Within ωB97M-V/SMD//B3LYP-D4 with no outer waters, [Sn(C2H4NO2)2] in water (distorted pyramidal, with the ion at the apex, singlet, ligand bound by 2 amine N and 2 carboxyl O; ligand, in any protonation state: glycinate) is found to have a Wiberg bond order of the Sn–O(carboxyl) bond of 0.42 and a WBI(Sn–N_amine) of 0.34.